single Rh-for-Ni substitution 0.2 Å under the mixed Al–Ni termination of NiAl(110) / BEEF-vdW on rescaled rev-vdW-DF2 geometries (remark: the same calculation in rev-vdW-DF2 missed its lab check on pure metals) / Rh-for-Ni substitutional energy E_subst (reference states: pure solid Rh, pure ferromagnetic solid Ni) -0.75 eV / segregation energy E_seg with respect to the same type of site at a depth of 4.2 Å (negative if this site is favoured) -0.12 eV
MgF⁻ formation through loss of neutral OH in DEA to gaseous MgF(OH) / r2SCAN-D4//ωB97X-D3(BJ) (remark: not checked against measurements) / thermodynamic threshold energy at 0 K 3.22 eV
pristine tungsten (110) substrate, C atom (in C8H10O2Ru; bonded to 2 H, C and Ru; one of 2 alike) of the adsorbed product of the step Ru(dmbd)(CO)3 → Ru(dmbd)(CO)2* + CO* (dmbd = 2,3-dimethylbutadiene), θ = 0.88 nm⁻² / r2SCAN+rVV10 (remark: the product may have lower forms) / length of the C–H bond 1.08 Å / C–C bond length 1.42 Å / length of the C–Ru bond 2.23 Å / Δz above the uppermost heavy atom of the adsorbate-free surface 4.0 Å
bare Mo(110), Mo(CO)6 adsorbed on a full inhibitor layer of 1,3-dimethylimidazol-2-ylidene (bound by IMe → C5H7N2* + ½ H2; 2.6 per nm²), 1.54 nm² cell / transition-state theory on r2SCAN+rVV10 (remark: not checked against measurements; the adsorbed precursor has a lower state, perhaps behind a barrier; with estimated vibrations) / activation energy for molecular desorption from the Arrhenius equation at 250 °C 0.47 eV / log10 A (s⁻¹), molecular desorption, 250 °C 16.4 / log10 of the molecular desorption rate constant in s⁻¹ at 150 °C 10.8 / log10 of the molecular desorption rate constant in s⁻¹ at 250 °C 11.9 / log10 of the molecular desorption rate constant in s⁻¹ at 350 °C 12.6
oxygen vacancy with incorporated nitrogen near the interface between amorphous Al₂O₃ and the amorphous InGaZn₄O₇ beneath it, within non-crystalline InGaZn₄O₇, 1.0 Å from interface no. 1 / TASK (remark: one site in one model; a metastable level in HSE06; the glass itself may hold the carrier; includes a wider rearrangement of the stack; the same calculation in HSE06 missed its lab check) / Fermi level above the amorphous InGaZn₄O₇ VBM at which charge states +2 and +1 have equal formation energy 0.84 eV
wurtzite GaN with Ca on 12.5% of the cation sites and compensating vacancies on 4.17% of the N sites, stress-free, one quasi-random Ga42Ca6N46 cell, lowest unconstrained path found for polarization reversal in 48 formula units / GGA-PBEsol (remark: not checked against measurements) / ferroelectric switching barrier 69.4 meV per formula unit
gaseous Ni(allyl)⁺, singlet, cation of: (allyl)nickel / ωB97M-V//ωB97X-D3(BJ) / triplet energy relative to the singlet (without ZPE) 0.46 eV
InGaZnO₄ in the amorphous state, O atom (bonded to 2 In and 2 Zn; 3.15 Å from the defect) at an O vacancy holding two H (charge +2; as one H on metal and a hydroxyl; the missing O was bonded to 1 In, 1 Ga and 1 Zn; nearest metals Zn at 1.9 Å, Ga at 2.0 Å, In at 2.5 Å, Ga at 2.7 Å and Ga at 3.1 Å) / HSE06 on r2SCAN geometries (remark: such values missed their lab check; a learned potential made the glass) / C_Q(¹⁷O) 1.80 MHz
orthorhombic La₂Ru₃Ge₅ [Ibam], geometry optimized at the r²SCAN level, axis convention c < a < b / HSE / areal ballistic conductance for transport normal to the (001) plane 0.112 ×10¹⁵ S/m² / areal ballistic conductance for transport normal to the (100) plane 0.0747 ×10¹⁵ S/m² / areal ballistic conductance for transport normal to the (010) plane 0.0471 ×10¹⁵ S/m² / areal ballistic conductance for transport normal to the (110) plane 0.0678 ×10¹⁵ S/m² / areal ballistic conductance for transport normal to the (101) plane 0.108 ×10¹⁵ S/m² / areal ballistic conductance for transport normal to the (011) plane 0.103 ×10¹⁵ S/m²
the gas-phase dissociative electron attachment e⁻ + GeCl2(OiPr) → GeCl(OiPr)⁻ + Cl / B2GP-PLYP-D3(BJ)//ωB97X-D3(BJ) (remark: not checked against measurements) / thermodynamic threshold energy at 0 K 1.05 eV
asymmetric 46.4° grain boundary (12 -11 5)/(16 -3 -5) (Σ29) in fcc Al / r²SCAN (remark: not checked against measurements; a lower structure may exist; sensitive to the k-points) / EGB 0.63 J/m2
triclinic ordered Hf₀.₅Zr₀.₅O₂ [P-1], Si-for-Hf substitution, ordered alloy / r²SCAN / m_loc(Si), q = +3, PAW-sphere projection -0.01 Bohr magnetons / m_loc(Si), q = -1, PAW-sphere projection 0.35 Bohr magnetons